MgSnF6 (C2/m) by AK13 -> calculated band gap 7.06 eV
Ag2CdSnSTe3 (Cm), -1% uniaxial strain along [010] by PET-OMat-S (machine-learned potential) -> volume 32.1 Å³ per atom